Within r2SCAN+rVV10, the Fm3̄m Co₂MnGe (110)/P4̄m2 InGaAs₂ (100) [zincblende (110)] interface (remark: this method failed a lab check: work of separation) is found to have a work of separation W_sep of 2.09 J m-2.